{"formula": "rhombohedral Br2 Cl3 Li5", "sg": "R-3m", "xc": "HSE06 hybrid DFT", "calculated direct band gap [eV]": 6.741}
{"formula": "trigonal Al2 P1 Sb1", "sg": "P3m1", "xc": "DFT (PBEsol)", "volume per atom [Å3/atom]": 25}
{"formula": "tetragonal strontium molybdate(VI)", "case": "(001) surface, film thickness 9.1 Å", "xc": "DFT (PBEsol)", "ionisation energy [eV]": 7.2}
{"formula": "monoclinic Li3 Pd1 Pt6", "sg": "Pm", "xc": "PET-OMat-S (machine-learned potential)", "volume per atom [Å3/atom]": 15}